{"compound": "TiSi2TaC4", "space_group": "#156", "method": "PET-OMat-S (machine-learned potential)", "formation energy [eV/atom]": -0.09}
{"compound": "Sn2GeSe6", "space_group": "#12", "system": "sheet, number of layers: 1", "method": "SCAN", "remark": "doubtful: it includes the strain energy of another functional's geometry", "formation energy [eV/atom]": -0.23}
{"compound": "YSc3O6", "space_group": "R3", "method": "LDA", "formation energy [eV/atom]": -3.88}
{"compound": "CuNiCo4S8", "space_group": "#216", "method": "LDA", "formation energy [eV/atom]": -0.69}
{"compound": "HfZr2Ti5N4", "space_group": "#38", "method": "r2SCAN", "remark": "doubtful: it includes the strain energy of another functional's geometry", "formation energy [eV/atom]": -1.42}
{"compound": "Ni2B (dinickel boride)", "space_group": "#140", "method": "MACE-MPA-0 (machine-learned potential)", "formation energy [eV/atom]": -0.29, "measured": "formation enthalpy -63.8 kJ/mol (tetragonal, 298 K)"}
{"compound": "MgCd4ZnSeS5", "space_group": "#6", "method": "LDA", "formation energy [eV/atom]": -0.80}
{"compound": "Al3InO6", "space_group": "#146", "method": "r2SCAN", "remark": "doubtful: it includes the strain energy of another functional's geometry", "formation energy [eV/atom]": -2.93}
{"compound": "β-tritin tetranitride", "method": "r2SCAN", "remark": "doubtful: it includes the strain energy of another functional's geometry", "formation energy [eV/atom]": 0.15}
{"compound": "CdZn4S5", "space_group": "#119", "method": "PBE", "formation energy [eV/atom]": -0.77}
{"compound": "VS2 (vanadium(IV) sulfide)", "space_group": "#164", "system": "sheet, number of layers: 1", "method": "PBE+D3(BJ)", "formation energy [eV/atom]": -0.89}
{"compound": "Pb3SSe2", "space_group": "#71", "method": "r2SCAN", "formation energy [eV/atom]": -0.68}